Computed values

amorphous Al2O3 with 7.2×10¹⁴ OH/cm², reaction [C2H5O]* + Ru(tmm)(CO)3 → [C2H5O]Ru(tmm)(CO)2* + CO (Ru(tmm)(CO)3 = tricarbonyl(trimethylenemethane)ruthenium) at a full inhibitor layer of ethanol (bound by EtOH + OH* → C2H5O* + H2O; 5.4 per nm²), 1.11 nm² cell, gas at 10 Pa
functional: transition-state theory on ωB97M-V//r2SCAN+rVV10
remark: not checked against measurements; one patch of a glass that a learned potential made; the slab has a lower form; with estimated vibrations
log10 of the net rate per site in s⁻¹, ignoring competing reactions (150 °C): -17.2
log10 of the net rate per site in s⁻¹, ignoring competing reactions (250 °C): -14.2
log10 of the net rate per site in s⁻¹, ignoring competing reactions (350 °C): -12.2

amorphous HfO2 with 6.7 OH per nm², reaction C5H13O2Si* + H* → C3H8 + C2H6O2Si* at a full inhibitor layer of trimethoxy(propyl)silane (bound by Si(nPr)(OMe)3 + H* → SiC5H13O2* + CH4O; 2.5 per nm²), 1.19 nm² cell
functional: transition-state theory on rev-vdW-DF2//r2SCAN+rVV10
remark: r2SCAN+rVV10 missed its lab check on layers' densities and losses; one patch of a glass that a learned potential made; the loss may only thin the layer; with estimated vibrations
log10 of the net rate per site in s⁻¹, ignoring competing reactions (150 °C): -10.3
log10 of the net rate per site in s⁻¹, ignoring competing reactions (250 °C): -5.6
log10 of the net rate per site in s⁻¹, ignoring competing reactions (350 °C): -2.4
log10 of the net rate per site in s⁻¹, ignoring competing reactions (450 °C): -0.1

bare Ru(0001), reaction RuO4 → RuO3* + O* at a full inhibitor layer of thiophene (bound by thiophene → C4H4S*; 2.5 per nm²), 1.57 nm² cell, gas at 10 Pa
functional: transition-state theory on r2SCAN+rVV10
remark: not checked against measurements; an unconfirmed saddle; other bonds change too; with estimated vibrations
log10 of the net rate per site in s⁻¹, ignoring competing reactions (150 °C): 4.3
log10 of the net rate per site in s⁻¹, ignoring competing reactions (250 °C): 4.2
log10 of the net rate per site in s⁻¹, ignoring competing reactions (350 °C): 4.0

pristine Mo(110), reaction [C4H9O3P]H* + MoOCl4 → [C4H9O3P]MoOCl3* + HCl at a full inhibitor layer of butylphosphonic acid (bound by BuPO3H2 → PC4H10O3* + ½ H2; 5.9 per nm²), 1.54 nm² cell, gas at 10 Pa
functional: transition-state theory on optB88-vdW//r2SCAN+rVV10
remark: not checked against measurements; each molecule is taken to wait as the bound ion; from a constrained structure, not a true saddle; its electronic state is in doubt; the adsorbed precursor is ionized, so this holds only at about one per cell; the final products' energy is unknown; with estimated vibrations
log10 of the net rate per site in s⁻¹, ignoring competing reactions (250 °C): -36.7
log10 of the net rate per site in s⁻¹, ignoring competing reactions (400 °C): -26.0
log10 of the net rate per site in s⁻¹, ignoring competing reactions (550 °C): -21.0